Simulation summary

1. Ta₂VW₃ in P4/mmm, (110) facet, d_slab = 6.7 Å: HSE12s work function φ 4.96 eV
2. AlMg₂Pd₄Y in R-3m, (10-10) facet, d_slab = 5.2 Å: DFT (r2SCAN) work function φ 3.69 eV
3. Sc2ZrAl5 in I4/mmm, (100) surface, 8.2 Å film: DFT (r2SCAN) work function φ 3.85 eV
4. CaGaInPd₂ in P4/nmm, (100) facet, d_slab = 4.3 Å: MS-B86bl (remark: doubtful) work function φ 3.68 eV
5. Sr3RhIn3Sn2 in P-62m, (10-10) surface, 13.3 Å film: HISS work function φ 3.15 eV
6. NSc₂Sn, (11-20) film, ~10 Å thick, indexed on the ordered crystal's axes: DFT (r2SCAN) work function φ 3.08 eV
7. AlHf₄P in I422, (100) facet, d_slab = 16.3 Å: r2SCAN+SOC work function φ 3.17 eV
8. Al₂CGa in P6₃/mmc, (10-10) facet, d_slab = 13.2 Å: DFT (r2SCAN) work function φ 3.95 eV
9. AlAu₂Ca₂ in C2/c, (100) facet, d_slab = 19.7 Å: hybrid DFT (HSE06) work function φ 2.71 eV
10. GaMnNi₃, (110) film, about 8 Å thick, orientation given in the ordered crystal's axes, with gold in place of the outermost nickel: DFT-PBEsol work function φ 4.71 eV
11. Al₂CaZn₂ in P4/nmm, (110) facet, d_slab = 8.3 Å: DFT-PBEsol work function φ 3.90 eV
12. LaSb2 in P21/c, (010) surface, 10.9 Å film: DFT (r2SCAN) work function φ 3.71 eV
13. AgInSn₂ in P4/mmm, (110) facet, d_slab = 4.7 Å: r2SCAN+SOC work function φ 4.50 eV
14. Se₃Ti₂ in P2₁/m, (010) facet, d_slab = 7.0 Å: DFT-PBEsol work function φ 4.92 eV
15. Nb₆Ru₇ in R-3m, (10-11) facet, d_slab = 13.1 Å: DFT (r2SCAN) work function φ 4.06 eV
16. Fe5Co6Si in Immm, (001) surface, 17.7 Å film: DFT (r2SCAN) work function φ 4.99 eV
17. Ag₂Pd in Pnma, (001) facet, d_slab = 4.5 Å: optB88-vdW (remark: doubtful) work function φ 4.94 eV
18. Mo₅W₄Zr in P4/mmm, (110) facet, d_slab = 6.7 Å: hybrid DFT (HSE06) work function φ 4.74 eV
19. MgCu5 in R32, (10-10) surface, 3.9 Å film: BEEF-vdW work function φ 4.09 eV
20. Pd₈Te, (110) film, thickness ~12 Å, Ni replacing the outermost Pd atoms: DFT-PBEsol work function φ 4.76 eV
21. BaGe₄Pd₄ in I4/m, (100) facet, d_slab = 8.6 Å: MS-PBEl work function φ 3.88 eV
22. InNi₂U in Fm-3m, (110) facet, d_slab = 4.5 Å: DFT (r2SCAN) (remark: doubtful) work function φ 2.86 eV
23. C40 Ge₂Ta, (0001) facet, d_slab = 4.5 Å: DFT (r2SCAN) (remark: doubtful) work function φ 4.28 eV
24. CaNbO3 in Pnma, (001) surface, 8.2 Å film: hybrid DFT (HSE06) work function φ 2.63 eV
25. HfPdIn in P-62m, (10-10) surface, 6.6 Å film: hybrid DFT (HSE06) work function φ 4.21 eV
26. CdSb2 in P-3m1, (0001) surface, 21.9 Å film: DFT (r2SCAN) work function φ 5.07 eV
27. Ir₄Sn₆Zr, (001) film, ~10 Å thick, indexed on the ordered crystal's axes: OFR2 work function φ 4.56 eV
28. P₂RuSc₆ in P-62m, (10-10) facet, d_slab = 12.4 Å: DFT-PBEsol work function φ 2.94 eV
29. Co3Ni in R-3m, (11-20) surface, 6.1 Å film: hybrid DFT (HSE06) work function φ 4.20 eV
30. Cu₂MnZn₆ in C2/m, (100) facet, d_slab = 10.5 Å: DFT (r2SCAN) (remark: not the ground state) work function φ 4.03 eV
31. Bi₂PdY₆ in P-62m, (10-10) facet, d_slab = 7.2 Å: hybrid DFT (HSE06) work function φ 3.02 eV
32. LaYCu2Si2, (11-20) film, about 8 Å thick (on the ordered crystal's own axes): optB88-vdW work function φ 3.77 eV